GaN, sheet
functional: DFT (PBEsol)
ionization energy: 5.39 eV

MoTe2, sheet
functional: DFT (r2SCAN)
ionization energy: 5.07 eV

WSSe, 2D sheet, isotropic in-plane strain of +2.4%
functional: DFT (PBE)
remark: doubtful
ionization energy: 5.51 eV

WMoS4, sheet
functional: hybrid DFT (HSE06)
remark: doubtful: the k-points may have missed a band edge, or a crossing of bands
ionization energy: 6.13 eV

WMoO6, 2D sheet
functional: DFT (r2SCAN)
remark: doubtful
ionization energy: 8.26 eV

MoS2, 2D sheet, isotropic in-plane strain of +2.4%
functional: DFT (PBEsol)
ionization energy: 5.83 eV

GeBiSbS4, 2D sheet
functional: DFT (PBE)
remark: doubtful
ionization energy: 5.87 eV

Hf2Zr3S10, 2D sheet, isotropic in-plane strain of -2.4%
functional: DFT (PBE)
ionization energy: 6.25 eV